Calculations on N on O's site near the interface of amorphous HfO2 on amorphous InGa3Zn2O8 (1.5 Å into the amorphous InGa3Zn2O8 from interface 1, at a site bonded to 2 Ga + 1 Hf) with DFT-HSE06 (remark: one site in one model; the glass itself may hold the carrier; a nearby site is lower; a lower state of another sort isn't counted; includes a wider rearrangement of the stack; not converged with the cell's size; an unsure charge correction; its depth differs with its charge; this method missed its lab check; includes rebonding) yield a Franck–Condon (vertical) transition level from charge +3 to +4, above E$_v$ of a-InGa$_3$Zn$_2$O$_8$ of 0.85 eV, a Franck-Condon shift in the final state of the +3 → +4 charge transition of 1.68 eV and a total mass-weighted displacement, +4/+3 of 13.4 amu^½ Å.